monoclinic ZnSiO3 (No. 12) (-2.4% (010) biaxial strain) was studied in PBE, where its longest distance from Zn to its first shell of neighbours equals 1.979 Å and its strain normal to the (010) plane equals 1.416 %. zinkosite (ZnSO4) (-1% (100) biaxial strain) was studied in PBE, where its longest distance from Zn to its first shell of neighbours equals 2.308 Å and its strain normal to the (100) plane equals 0.687 %. Within PBEsol, monoclinic MgZnW2O8 (No. 3) (under uniaxial strain of -1.2% in the [001] direction) is found to have a longest distance from Zn to its first shell of neighbours of 2.202 Å and a mean transverse strain of 0.393 %. monoclinic MgZn6O7 (No. 12) (under uniaxial strain of +1.2% in the [010] direction) was studied in PBEsol, where its longest distance from Zn to its first shell of neighbours equals 2.155 Å and its mean transverse strain equals -0.364 %. Within PBEsol, orthorhombic Ti3Zn (No. 25) (+1.5% (001) biaxial strain) is found to have a longest distance from Zn to its first shell of neighbours of 2.892 Å and a strain normal to the (001) plane of -1.246 %. orthorhombic MgZnSiO4 (No. 74) (+0.8% (001) biaxial strain) was studied in PBEsol, where its longest distance from Zn to its first shell of neighbours equals 2.143 Å and its strain normal to the (001) plane equals -0.882 %. Within PBEsol, orthorhombic Cd2ZnS2Se (No. 44) is found to have a longest distance from Zn to its first shell of neighbours of 2.456 Å. Within PBE, orthorhombic NiZnSn8 (No. 21) is found to have a longest distance from Zn to its first shell of neighbours of 2.929 Å. Within PBEsol, monoclinic ordered Hg0.25Zn0.75S (No. 6) (at 4.5 GPa) is found to have a longest distance from Zn to its first shell of neighbours of 2.311 Å and a change in volume of -5.359 %. Cd3ZnSSe3 (Cm) (+2% biaxial strain in the (001) plane) was studied in PBEsol, where its longest distance from Zn to its first shell of neighbours equals 2.479 Å and its strain normal to the (001) plane equals -2.338 %. Within PBEsol, ZnGeN2 (P21/c) (-0.75% biaxial strain in the (001) plane) is found to have a longest distance from Zn to its first shell of neighbours of 2.058 Å and a strain normal to the (001) plane of 0.548 %. Ca2PtZn (Amm2) was studied in PBE, where its longest distance from Zn to its first shell of neighbours equals 2.575 Å.